First-principles data

## Mo$_2$Ru$_3$Ag$_3$ in Amm2
MVS results
near-Fermi-level density of states (DOS, window half-width ≈ 0.2 eV): 0.656 states/eV per atom

## Ni$_5$GeSn in P4/mmm
GGA-PBEsol results
near-Fermi-level density of states (DOS, window half-width ≈ 0.2 eV): 0.511 states/eV per atom
G$_H$: 65.33 GPa
Hill-averaged Young's modulus: 173.8 GPa
c$_{11}$: 215.2 GPa
c$_{12}$: 130.6 GPa
c$_{13}$: 155.0 GPa

## LaScP$_2$ in R$\bar{3}$m
HSE results
near-Fermi-level density of states (DOS, window half-width ≈ 0.2 eV): 0.056 states/eV per atom

## Al$_2$NP in P$\bar{4}$m2, -0.8% uniaxial deformation along [100]
GGA-PBEsol results
remark: doubtful: the average over energy may be far from the value at the Fermi level itself, and can even change the other way
near-Fermi-level density of states (DOS, window half-width ≈ 0.2 eV): 0.138 states/eV per atom